Calculated properties

Calculations on the reaction [C6H6N]* + MoCl5 → Cl* + [C6H6N]MoCl4 at a full inhibitor layer of aniline (bound by aniline + OH* → C6H6N* + H2O; 4.6 per nm²) on (1̄11) facet of monoclinic HfO₂ bearing 2.3 terminal and 2.3 bridging hydroxyl (OH) groups per square nanometer (1.31 nm² cell) with optB88-vdW//r²SCAN+rVV10 (remark: not checked against measurements; a higher saddle may lie on the way; an unconfirmed saddle) yield a transition-state energy relative to the separated reactants of 2.61 eV and an Ea from the adsorbed state of 3.36 eV. With r²SCAN+rVV10, we obtain for the reaction C2H3O2* + HCl → AcOH + Cl* at a full inhibitor layer of acetic acid (bound by AcOH + OH* → C2H3O2* + H2O; 0.7 per nm²) on methylated amorphous SiO2 (a model of SiOCH), with 2.8 Si-CH3 and 1.4 OH per nm² (1.45 nm² cell) (remark: this method missed its lab check on layers' densities and losses; a higher saddle may lie on the way; one patch of a glass that a learned potential made; the saddle covers only part of the step; the slab may have a lower form) an Ea from the adsorbed state of 0.68 eV and a transition-state energy relative to the separated reactants of 0.30 eV.